First-principles data

Q: What does r²SCAN give for polar Pca2₁ Hf₀.₅Zr₀.₅O₂ containing Lu on 6.25% of cation sites together with compensating O-site vacancies on 1.56% of O sites (biaxially strained (0%) (111) film, single Hf₁₅Zr₁₅Lu₂O₆₃ SQS, coherent polarization reversal through the tetragonal structure) (remark: the same calculation in r2SCAN+rVV10 missed its lab check; probably an upper bound; real films switch at far lower fields)?
A: The intrinsic coercive field for forward switching, from the steepest slope of the energy path is 11.3 MV/cm and the intrinsic Ec from the steepest slope of the path (backward) is 9.8 MV/cm.

Q: What does GGA-PBEsol give for polar orthorhombic (Pca21) Hf₀.₅Zr₀.₅O₂ with Ce on 12.5% of the cation sites ((001) layer under equibiaxial strain of -2%, one Hf₁₄Zr₁₄Ce₄O₆₄ special quasi-random cell, domain-wall-free switching with interchange of spacer and polar sublayers) (remark: the same calculation in r2SCAN+rVV10 missed its lab check; real films switch at far lower fields)?
A: The intrinsic coercive field for forward switching, from the steepest slope of the energy path is 9.5 MV/cm and the intrinsic Ec from the steepest slope of the path (backward) is 7.8 MV/cm.

Q: What does r²SCAN give for polar orthorhombic (Pca21) Hf₀.₅Zr₀.₅O₂ with Sn on 6.25% of the cation sites ((111) layer under equibiaxial strain of -2%, one Hf₁₅Zr₁₅Sn₂O₆₄ special quasi-random cell, domain-wall-free switching with interchange of spacer and polar sublayers) (remark: the same calculation in r2SCAN+rVV10 missed its lab check; real films switch at far lower fields)?
A: The intrinsic coercive field for forward switching, from the steepest slope of the energy path is 9.9 MV/cm and the intrinsic Ec from the steepest slope of the path (backward) is 9.3 MV/cm.

Q: What does GGA-PBEsol give for polar orthorhombic (Pca21) Hf₀.₅Zr₀.₅O₂ with Ba on 6.25% of the cation sites and W on 6.25% of the cation sites (zero stress, single Hf₁₄Zr₁₄Ba₂W₂O₆₄ SQS cell, homogeneous polarization switching with polar and spacer layers interchanged) (remark: the same calculation in r2SCAN+rVV10 missed its lab check; real films switch at far lower fields)?
A: The intrinsic coercive field for forward switching, from the steepest slope of the energy path is 5.1 MV/cm and the intrinsic Ec from the steepest slope of the path (backward) is 8.6 MV/cm.

Q: What does DFT-LDA give for Sr-substituted polar orthorhombic ZrO₂ with Sr on 3.12% of cation sites, having compensating vacancies on 1.56% and uncompensated vacancies on 3.12% of its O sites (fully relaxed, one Zr₃₁SrO₆₁ SQS, uniform shift-across (SA) switching path through Pbcm, O passing through the cation planes) (remark: the same calculation in r2SCAN+rVV10 missed its lab check; real films switch at far lower fields)?
A: The intrinsic coercive field for forward switching, from the steepest slope of the energy path is 13.0 MV/cm and the intrinsic Ec from the steepest slope of the path (backward) is 12.5 MV/cm.

Q: What does r²SCAN give for polar orthorhombic (Pca21) Hf₀.₅Zr₀.₅O₂ with Y on 12.5% of the cation sites and W on 6.25% of the cation sites (fully relaxed, one Hf₁₃Zr₁₃Y₄W₂O₆₄ SQS, uniform shift-across (SA) switching path through Pbcm, O passing through the cation planes) (remark: the same calculation in r2SCAN+rVV10 missed its lab check; real films switch at far lower fields)?
A: The intrinsic coercive field for forward switching, from the steepest slope of the energy path is 18.3 MV/cm and the intrinsic Ec from the steepest slope of the path (backward) is 20.1 MV/cm.

Task: estimate the r²SCAN result for polar orthorhombic (Pca21) HfO₂ with Sc on 3.12% of the cation sites and P on 3.12% of the cation sites (zero stress, single Hf₃₀ScPO₆₄ SQS, homogeneous polarization switching via the tetragonal phase) (remark: the same calculation in r2SCAN+rVV10 missed its lab check; the tetragonal structure is distorted; real films switch at far lower fields).
Answer: intrinsic coercive field for forward switching, from the steepest slope of the energy path 52.5 MV/cm and intrinsic Ec from the steepest slope of the path (backward) 32.4 MV/cm

Q: What does r²SCAN+rVV10 give for wurtzite-type Al₀.₇₅Sc₀.₂₅N containing Si at 6.25% of cation sites and charge-balancing cation vacancies at 2.08% of cation sites (Al₃₂Sc₁₂Si₃N₄₈ SQS (one configuration), (0001) film strained biaxially by -3%, homogeneous +P to -P or reverse switching through the layered hexagonal structure) (remark: this method missed its lab check; real films switch at far lower fields)?
A: The intrinsic coercive field for forward switching, from the steepest slope of the energy path is 39.5 MV/cm and the intrinsic Ec from the steepest slope of the path (backward) is 40.1 MV/cm.

Q: What does r²SCAN+rVV10 give for polar orthorhombic (Pca21) Hf0.5Zr0.5O2 with Ca on 6.25% of the cation sites and compensating vacancies on 3.12% of the O sites ((111) film at +2% biaxial strain, one quasi-random Hf15Zr15Ca2O62 cell, uniform polarization reversal with oxygen crossing the cation planes, through Pbcm) (remark: this method missed its lab check; real films switch at far lower fields)?
A: The intrinsic coercive field for forward switching, from the steepest slope of the energy path is 18.6 MV/cm and the intrinsic Ec from the steepest slope of the path (backward) is 17.7 MV/cm.

Task: estimate the DFT-LDA result for polar Pca2₁ HfO₂ containing Be on 3.12% of cation sites together with compensating O-site vacancies on 1.56% of O sites (film orientation (001), biaxial strain 0%, one Hf₃₁BeO₆₃ SQS, switching path: uniform, via Pbcm, oxygen through the cation planes) (remark: the same calculation in r2SCAN+rVV10 missed its lab check; real films switch at far lower fields).
Answer: intrinsic coercive field for forward switching, from the steepest slope of the energy path 26.4 MV/cm and intrinsic Ec from the steepest slope of the path (backward) 17.4 MV/cm

Q: What does DFT-LDA give for ZrO₂:Se in the polar Pca21 orthorhombic phase, 3.12% anion-site substitution (uniform P → −P switching, polar ↔ spacer layer conversion, unstressed Zr₃₂O₆₂Se₂ cell) (remark: the same calculation in r2SCAN+rVV10 missed its lab check; real films switch at far lower fields)?
A: The intrinsic coercive field for forward switching, from the steepest slope of the energy path is 14.6 MV/cm and the intrinsic Ec from the steepest slope of the path (backward) is 9.5 MV/cm.

Q: What does r²SCAN give for wurtzite ZnO doped with 8.33% Cd on the cation sites (Zn₄₄Cd₄O₄₈ SQS (one configuration), (0001) film strained biaxially by 0%, homogeneous +P to -P or reverse switching through the layered hexagonal structure) (remark: the same calculation in r2SCAN+rVV10 missed its lab check; real films switch at far lower fields)?
A: The intrinsic coercive field for forward switching, from the steepest slope of the energy path is 28.0 MV/cm and the intrinsic Ec from the steepest slope of the path (backward) is 28.0 MV/cm.